Calculated properties

DFT-r2SCAN run on FeCoP₂ [P2₁/c] finished: volume = 11.2 Å³/atom